| compound | symmetry | method | remark | result |
|---|---|---|---|---|
| MnLiKN2 | C2/m | r2SCAN | - | magnetic moment per atom 0.0 μB per atom |
| La3C2I3 | C2221 | r2SCAN+rVV10 | - | barycentre of the filled part of the I 5p band referenced to the valence band edge Ev -4.52 eV |
| PtPdNiMo | P4mm | r2SCAN | - | unscreened plasma frequency 6.19 eV; Fermi velocity vF (rms) 5.44 ×10⁵ m/s; product of electrical resistivity ρ and carrier mean free path λ 7.60 ×10⁻¹⁶ Ω m²; ħω_p,min 4.70 eV; max. plasma freq. 6.81 eV; resistivity–mean free path product along the best axis 6.44 ×10⁻¹⁶ Ω m² |
| SnSrSb | Cmcm | r2SCAN+rVV10 | - | volume 34 A^3/atom |
| Ga4Co5Ti | P4/mmm | r2SCAN | - | magnetic moment per atom 0.0 μB per atom |
| Sc4CN | P2/m | r2SCAN | - | R(450 nm) 26 %; R(550 nm) 25 %; R(633 nm) 28 %; R(650 nm) 31 % |
| SrRhF6 | P-1 | r2SCAN | - | heat of formation -2.7 eV per atom |
| Ga2Cu4Ca3 | C2/m | r2SCAN | metallic, and in good metals electrons carry most of the heat | Pugh's ductility index (B/G) 2.12; longitudinal sound velocity vL 4.54 km/s; transverse elastic wave velocity vt 2.44 km/s; average speed of sound 2.73 km/s; θD 301 K; amorphous limit of the lattice thermal conductivity 0.72 W/mK |
| SnZrCuS4 | Imma | r2SCAN | - | Vzz(Cu) -1.30 ×10²¹ V/m²; electric field gradient asymmetry η at the copper nucleus 0.84; Cu quadrupolar coupling magnitude 6.91 MHz; highest Cu NQR frequency 3.84 MHz; Vzz(Zr) -2.83 ×10²¹ V/m²; electric field gradient asymmetry η at the zirconium nucleus 0.51 |
| Na2LuWO8P | Ibca | r2SCAN | - | number of electrons in occupied 3p states per P atom 1.0; barycentre of the filled part of the P 3p band referenced to the valence band edge Ev -4.75 eV; number of electrons in occupied 2p states per O atom 4.9; barycentre of the filled part of the O 2p band referenced to the valence band edge Ev -2.00 eV |
| C11H15N5S | P-1 | r2SCAN+rVV10 | - | E(VB) − E(VB−1) 0.07 eV |
| C16H4AgCl4N8 | I41/a | r2SCAN+rVV10 | - | calculated bandgap energy 0.0 eV |